First-principles data

We ran MACE-MPA-0 (machine-learned potential) on Mg₂ZnAl (P1) and found that its shear modulus (Hill average) is 21.20 GPa, its Young's modulus (Hill average) is 55.72 GPa, its highest zone-centre vibration of the computed cell is 274.7 cm⁻¹, its energy relative to the Amm2 order is -1.474 meV/atom, its Poisson's ratio (Hill average) is 0.314 and its longitudinal speed of sound in a polycrystal is 5.046 km/s. When Sc5Cu4Al (P4/mmm) is calculated with DFT-PBEsol, the volume is 17 Å³ per atom. We ran DFT-PBEsol on Cs₅AuO₂Te (P4/mmm) (uniaxial strain ε = -1.5% along [001]) and found that its median energy of the optical transitions is 5.455 eV, its energy relative to the unstrained cell is 1.189 meV/atom and its uniaxial stress, positive in tension is -0.664 GPa. When TlSnSbBr₆ (P312) is calculated with hybrid DFT (HSE06), the theoretical band gap is 2.8 eV. When Zr₃As₄ (I4̄3d) is calculated with WC, the density of states within about 0.4 eV of the Fermi level is 0.260 states/eV per atom. We ran MS-PBEl on Sc₄Bi₂PSe (P4/mmm) and found that its formation energy is -1.1 eV per atom. When Ca₂V₃O₈ (C2/m) is calculated with PBEsol+DMFT, the theoretical band gap is 0.4 eV. We ran DFT-PBEsol on Ag2SiO3 (P212121) (+0.8% uniaxial strain along [010]) and found that its theoretical band gap is 0.6 eV. When Zn3Hg2S4Te (Imm2) is calculated with hybrid DFT (HSE06), the density is 5.936 g/cm³, the mean distance to the nearest neighbour is 2.441 Å, the lattice constant a is 4.051 Å, the lattice constant b is 4.080 Å, the lattice constant c is 28.88 Å and the mean distance from the Zn site to its 4 nearest neighbours is 2.422 Å. When Ag₅BiO₅ (C2/m) (-0.8% equibiaxial strain in (001)) is calculated with DFT (r2SCAN), the lattice constant a is 11.33 Å, the lattice constant b is 4.369 Å, the lattice constant c is 7.136 Å, the density is 8.644 g/cm³, the mean distance to the nearest neighbour is 2.205 Å and the shortest distance from O to its first shell of neighbours is 2.116 Å. When Cu2PtNiAl4 (Imma) is calculated with DFT (r2SCAN), the density of states within about 0.4 eV of the Fermi level is 0.235 states/eV per atom and the energy relative to the P4/mmm order is -6.445 meV/atom. When TaCoNiAl (F4̄3m) is calculated with hybrid DFT (HSE06) (remark: doubtful: a missing or small moment may come from starting with too little spin, or none), the formation energy is -0.3 eV per atom. We ran SevenNet-0 (machine-learned potential) on FeNiAl2 (P4/mmm) and found that its lowest optical phonon at the zone centre (negative if imaginary) is 170.2 cm⁻¹. When B2SbAs (Cm) (Cm order with 44% unlike pairs) is calculated with HSEsol, the theoretical band gap is 1.2 eV. We ran rev-vdW-DF2 on Re₂WS₄Te₂ (P3m1) and found that its formation energy is -0.2 eV per atom. We ran DFT (r2SCAN) on Fe5Ge (P-3m1) (+1% biaxial strain in the (11-20) plane, other dimensions held) and found that its net magnetic moment is 2.1 μB per atom.